Calculated properties

Within r2SCAN, TaW₄Mo₃ (space group Cmmm) is found to have an average volume per atom of 16.1 Å^3/atom.
Cu3VSeS3 (space group R3m) (+1.5% biaxial strain in the (0001) plane) was studied in SevenNet-l3i5 (machine-learned potential), where its average volume per atom equals 20.7 Å^3/atom.